PbCu4Au3O12 in Cmmm, (0 1 1) facet
functional: r2SCAN
adsorption energy of H2O by r2SCAN: -0.54 eV
adsorption energy of NH3 by r2SCAN: -1.46 eV
adsorption energy of H2O less that of NH3 by r2SCAN: 0.92 eV

BaMg16Zn15Te32 in C2
functional: HSEsol
density: 4.66 g/cm³
energy above competing phases: 44 meV/atom

Fe5Co9NiSi5 in P21, (100) surface
functional: r2SCAN
remark: on (100), O next to Co and Fe, H to Co, Fe and Ni
energy of H2O's fragments side by side in r2SCAN: -0.72 eV

IrPd7Bi2Sb6 in P-3m1
functional: r2SCAN
density: 10.31 g/cm³
energy above competing phases: 48 meV/atom
cohesive energy: 3.83 eV/atom
states at Fermi level: 0.55 per eV per atom